HfTiMoCu (F$\bar{4}$3m); HSE06; elastic constant C44: 67.55 GPa; Poisson's ratio (Hill average): 0.327; longitudinal speed of sound in a polycrystal: 4.925 km/s; transverse speed of sound in a polycrystal: 2.498 km/s; elastic Debye temperature: 329.3 K
Ra$_2$LaBiO$_6$ (R$\bar{3}$); PET-MAD-S 1.6 (machine-learned potential) (remark: doubtful: the cell is unstable against strain in DFT); elastic constant C44: 57.58 GPa; Poisson's ratio (Hill average): 0.293; longitudinal speed of sound in a polycrystal: 4.667 km/s; transverse speed of sound in a polycrystal: 2.523 km/s; elastic Debye temperature: 321.9 K
InGaSTe (P$\bar{3}$m1); BEEF-vdW; elastic constant C44: 4.52 GPa; Poisson's ratio (Hill average): 0.255
Pb$_7$S$_2$Se$_2$Te$_3$ (R$\bar{3}$m); PET-OMat-S (machine-learned potential); elastic constant C44: 34.36 GPa; Poisson's ratio (Hill average): 0.291; longitudinal speed of sound in a polycrystal: 3.039 km/s; transverse speed of sound in a polycrystal: 1.649 km/s; elastic Debye temperature: 173.8 K
IrPdO$_2$ (R$\bar{3}$m); PET-OMAD-S (machine-learned potential); elastic constant C44: 36.28 GPa; Poisson's ratio (Hill average): 0.388; longitudinal speed of sound in a polycrystal: 4.942 km/s; transverse speed of sound in a polycrystal: 2.115 km/s; elastic Debye temperature: 307.2 K
Mn3Co (Pm-3m); PBEsol (remark: doubtful); elastic constant C44: 232.4 GPa; Poisson's ratio (Hill average): 0.289; longitudinal speed of sound in a polycrystal: 7.494 km/s; transverse speed of sound in a polycrystal: 4.085 km/s; elastic Debye temperature: 626.3 K
Cd$_3$Hg$_2$SeTe$_4$ (R3m); PBEsol; elastic constant C44: 12.08 GPa; Poisson's ratio (Hill average): 0.354; longitudinal speed of sound in a polycrystal: 3.039 km/s; transverse speed of sound in a polycrystal: 1.446 km/s; elastic Debye temperature: 150.8 K
HgIn$_4$As$_4$Se (R3m); SevenNet-l3i5+D3(BJ) (machine-learned potential); elastic constant C44: 16.28 GPa; Poisson's ratio (Hill average): 0.343; longitudinal speed of sound in a polycrystal: 3.579 km/s; transverse speed of sound in a polycrystal: 1.750 km/s; elastic Debye temperature: 191.0 K
Pd2AgAl (P4/mmm); PET-OMAD-S (machine-learned potential); elastic constant C44: 74.72 GPa; Poisson's ratio (Hill average): 0.337; longitudinal speed of sound in a polycrystal: 4.733 km/s; transverse speed of sound in a polycrystal: 2.348 km/s; elastic Debye temperature: 320.1 K
MgIn2ZrN4 (I-42m); PET-OMat-S (machine-learned potential); elastic constant C44: 65.66 GPa; Poisson's ratio (Hill average): 0.317; longitudinal speed of sound in a polycrystal: 5.854 km/s; transverse speed of sound in a polycrystal: 3.033 km/s; elastic Debye temperature: 407.5 K
Ta2NbRh (P4/mmm); PET-OMat-S (machine-learned potential); elastic constant C44: 54.12 GPa; Poisson's ratio (Hill average): 0.352; longitudinal speed of sound in a polycrystal: 4.670 km/s; transverse speed of sound in a polycrystal: 2.232 km/s; elastic Debye temperature: 290.3 K
BaAlAs$_2$O$_8$ (P$\bar{3}$m1); MACE-MPA-0 (machine-learned potential); elastic constant C44: 20.24 GPa; Poisson's ratio (Hill average): 0.315; longitudinal speed of sound in a polycrystal: 5.251 km/s; transverse speed of sound in a polycrystal: 2.729 km/s; elastic Debye temperature: 363.0 K
NbV$_2$Rh$_3$ (P4/mmm); MACE-MPA-0 (machine-learned potential); elastic constant C44: 95.86 GPa; Poisson's ratio (Hill average): 0.319; longitudinal speed of sound in a polycrystal: 5.985 km/s; transverse speed of sound in a polycrystal: 3.084 km/s; elastic Debye temperature: 421.8 K
LaScSi (I4/mmm); PET-OMAD-S (machine-learned potential); elastic constant C44: 6.99 GPa; Poisson's ratio (Hill average): 0.332; longitudinal speed of sound in a polycrystal: 4.629 km/s; transverse speed of sound in a polycrystal: 2.324 km/s; elastic Debye temperature: 267.8 K
Mo$_3$W$_3$Pt$_2$ (R32); EAM (force field); elastic constant C44: 136.7 GPa; Poisson's ratio (Hill average): 0.327; longitudinal speed of sound in a polycrystal: 5.413 km/s; transverse speed of sound in a polycrystal: 2.744 km/s; elastic Debye temperature: 360.8 K
ScAl$_4$P$_5$ (I$\bar{4}$); SevenNet-l3i5 (machine-learned potential); elastic constant C44: 40.14 GPa; Poisson's ratio (Hill average): 0.340; longitudinal speed of sound in a polycrystal: 7.279 km/s; transverse speed of sound in a polycrystal: 3.585 km/s; elastic Debye temperature: 427.7 K